matlockite PbClF was studied in PBE0, where its energy of formation equals -1.87 eV/atom. In the lab, PbClF (P4/nmm) shows a formation enthalpy of -534.7 kJ/mol (298 K). Hf5Sn2S12 in C2/m, no. 12 was studied in r²SCAN+rVV10, where its energy of formation equals -1.52 eV/atom. Mn2Au in P6_222, no. 180 was studied in r2SCAN meta-GGA, where its energy of formation equals -0.30 eV/atom. Within DFT (PBEsol), CsRuAs in P4/nmm is found to have an energy of formation of -0.35 eV/atom. Within r2SCAN meta-GGA, Y3Pd2 in C2/m, no. 12 is found to have an energy of formation of -0.74 eV/atom. K2CuCrF6 in Fm-3m, no. 225 was studied in r²SCAN+rVV10, where its energy of formation equals -2.79 eV/atom. Within HSE06 hybrid DFT, LiLuO2 in P63mc is found to have an energy of formation of -2.98 eV/atom. Within r2SCAN meta-GGA, WFeB2 in Pnma, no. 62 (no spin) is found to have an energy of formation of -0.18 eV/atom. Ca3Mn3SnGe2 in P-62m, no. 189 was studied in r2SCAN meta-GGA, where its energy of formation equals -0.51 eV/atom. Cs2NaCmCl6 in Fm-3m, no. 225 was studied in r²SCAN+rVV10, where its energy of formation equals -2.47 eV/atom. CoGaV3Se8 in R3m, no. 160 was studied in r2SCAN meta-GGA, where its energy of formation equals -0.79 eV/atom. LiCuCl2 in C2/m, no. 12 was studied in r²SCAN+rVV10, where its energy of formation equals -1.30 eV/atom. Within r²SCAN+D4, (POBr3)2(Br2) in P-1 is found to have an energy of formation of -0.69 eV/atom. Within r2SCAN meta-GGA, CaU2O6 in C2/c, no. 15 is found to have an energy of formation of -3.57 eV/atom. Within r²SCAN+rVV10, Li4Ba3Sb4 in Immm, no. 71 is found to have an energy of formation of -1.07 eV/atom. Rb2FeBr5 in P4/mmm, no. 123 was studied in r²SCAN+rVV10, where its energy of formation equals -1.35 eV/atom. CuWPN4 in I-4, no. 82 was studied in DFT (PBE), where its energy of formation equals -0.09 eV/atom. Sc3V2Si3 in P6_3/mcm, no. 193 was studied in DFT (PBE), where its energy of formation equals -0.68 eV/atom. sanbornite (BaSi2O5) was studied in r2SCAN meta-GGA, where its energy of formation equals -3.17 eV/atom. When BaSi2O5 (Pnma) is measured, the formation enthalpy is -3.3076 eV/atom (298 K). Within r²SCAN+rVV10, ZnCoSe2 in R3m, no. 160 is found to have an energy of formation of -0.54 eV/atom. Within r2SCAN meta-GGA, BaCoO2 in P3121 is found to have an energy of formation of -2.00 eV/atom. SrBi2Te4 in R-3m was studied in DFT (PBE), where its energy of formation equals -0.64 eV/atom. Within r2SCAN meta-GGA, HfTaGaC in R3m, no. 160 is found to have an energy of formation of -0.67 eV/atom. Within r2SCAN meta-GGA, TmBe2Ge2 in I4/mmm, no. 139 is found to have an energy of formation of -0.30 eV/atom. Ba3NiCmO6 in R-3c, no. 167 was studied in r2SCAN meta-GGA, where its energy of formation equals -2.62 eV/atom. TlCuAu2S2 in C2/m was studied in HSE06 hybrid DFT, where its energy of formation equals -0.28 eV/atom. Within HSEsol, ordered Li2Ba0.5Sr0.5Te2 in P-3m1, no. 164 is found to have an energy of formation of -1.50 eV/atom. CsCoO2 in I4122 was studied in r²SCAN+U, where its energy of formation equals -1.36 eV/atom. AuBrF in C2/m, no. 12 was studied in r2SCAN meta-GGA, where its energy of formation equals -0.62 eV/atom. FeSbO4 in Cmmm was studied in r²SCAN+U, where its energy of formation equals -1.69 eV/atom. Within r2SCAN meta-GGA, Tb2Ni2Al in Immm, no. 71 is found to have an energy of formation of -0.54 eV/atom. Within r2SCAN meta-GGA, LiAlF4 in I4_1md, no. 109 is found to have an energy of formation of -3.62 eV/atom.